Ge dangling bond (backed by three O) with added H near the interface of nitrided GeO2 on Ge(001), 5.1 Å deep in a-GeO2, measured from interface 1
functional: HSE06
remark: one site in one model
total spin magnetisation in charge state 0: 0.00 Bohr magnetons